{"compound": "LiPdAlSi", "space_group": "F4̄3m", "method": "DFT (PBE)", "mass density [g cm⁻³]": 5.01, "energy relative to competing phases [meV atom⁻¹]": 117, "cohesive energy Ec [eV per atom]": 3.76, "electronic density of states at the Fermi level N(EF) [per eV per atom]": 0.24}
{"compound": "LiRh6B4", "space_group": "P-6m2", "method": "r2SCAN meta-GGA", "mass density [g cm⁻³]": 9.27, "energy relative to competing phases [meV atom⁻¹]": 161, "cohesive energy Ec [eV per atom]": 5.63, "electronic density of states at the Fermi level N(EF) [per eV per atom]": 0.46}
{"compound": "NaTaMoO₆", "space_group": "Cm", "method": "r2SCAN+rVV10", "mass density [g cm⁻³]": 5.48, "energy relative to competing phases [meV atom⁻¹]": 73, "cohesive energy Ec [eV per atom]": 6.12}
{"compound": "CrThGeO₇", "space_group": "R3m", "method": "r2SCAN meta-GGA", "mass density [g cm⁻³]": 3.40, "cohesive energy Ec [eV per atom]": 5.72}
{"compound": "Ti₃CSb", "space_group": "Cmcm", "method": "DFT (PBEsol)", "mass density [g cm⁻³]": 6.19, "electronic density of states at the Fermi level N(EF) [per eV per atom]": 0.60}
{"compound": "Li₂PtSe₂", "space_group": "Cmc2₁", "method": "r2SCAN+rVV10", "mass density [g cm⁻³]": 6.50, "energy relative to competing phases [meV atom⁻¹]": 78, "cohesive energy Ec [eV per atom]": 3.88}
{"compound": "PbTh₂O₂", "space_group": "I4/mmm", "method": "r2SCAN meta-GGA", "mass density [g cm⁻³]": 11.06, "energy relative to competing phases [meV atom⁻¹]": 6, "cohesive energy Ec [eV per atom]": 6.78, "electronic density of states at the Fermi level N(EF) [per eV per atom]": 0.12}
{"compound": "SrCa₅Se", "space_group": "R3m", "method": "r2SCAN meta-GGA", "mass density [g cm⁻³]": 2.14, "cohesive energy Ec [eV per atom]": 2.69}
{"compound": "tetragonal YNbO₄", "method": "r2SCAN meta-GGA", "mass density [g cm⁻³]": 5.50, "energy relative to competing phases [meV atom⁻¹]": -110, "cohesive energy Ec [eV per atom]": 7.11, "observed": "density = 5.7 g/cm³ (fergusonite, tetragonal, natural mineral)"}
{"compound": "RbTaB₂O₆", "space_group": "Pmn2₁", "method": "r2SCAN meta-GGA", "mass density [g cm⁻³]": 4.56, "cohesive energy Ec [eV per atom]": 6.59}
{"compound": "Co₂NiP₆", "space_group": "P2₁/c", "method": "r2SCAN meta-GGA", "mass density [g cm⁻³]": 5.07, "energy relative to competing phases [meV atom⁻¹]": 17, "cohesive energy Ec [eV per atom]": 4.32, "electronic density of states at the Fermi level N(EF) [per eV per atom]": 0.03}
{"compound": "Sr₄GaGe₃", "space_group": "Pmm2", "method": "r2SCAN meta-GGA", "mass density [g cm⁻³]": 4.51, "energy relative to competing phases [meV atom⁻¹]": 9, "cohesive energy Ec [eV per atom]": 3.40, "electronic density of states at the Fermi level N(EF) [per eV per atom]": 0.26}